Q: What does DFT (r2SCAN) give for Ba2Pd6ZnGe (space group C2/m)?
A: The R(450 nm) is 54 %, the R(550 nm) is 51 %, the R(633 nm) is 50 % and the R(650 nm) is 50 %.

Task: estimate the DFT (r2SCAN) result for Y2PdGa10 (space group I4/mmm).
Answer: R(450 nm) 62 %, R(550 nm) 63 %, R(633 nm) 63 % and R(650 nm) 64 %

Task: estimate the DFT (r2SCAN) result for SrLaMg6 (space group Amm2).
Answer: R(450 nm) 55 %, R(550 nm) 68 %, R(633 nm) 69 % and R(650 nm) 69 %

Q: What does DFT (r2SCAN) give for Heusler TmPd2Sn?
A: The R(450 nm) is 29 %, the R(550 nm) is 58 %, the R(633 nm) is 60 % and the R(650 nm) is 62 %.

Task: estimate the DFT (r2SCAN) result for Ni8Sn2Ge (space group Immm).
Answer: R(450 nm) 43 %, R(550 nm) 55 %, R(633 nm) 60 % and R(650 nm) 61 %

Q: What does DFT (r2SCAN) give for ZrGa3 (space group Pm-3m)?
A: The R(450 nm) is 60 %, the R(550 nm) is 54 %, the R(633 nm) is 61 % and the R(650 nm) is 62 %.

Task: estimate the DFT (r2SCAN) result for AgZnSb (space group Aem2).
Answer: R(450 nm) 54 %, R(550 nm) 53 %, R(633 nm) 54 % and R(650 nm) 53 %

Task: estimate the DFT (r2SCAN) result for Co3Pt (space group Pmmn).
Answer: R(450 nm) 68 %, R(550 nm) 69 %, R(633 nm) 69 % and R(650 nm) 68 %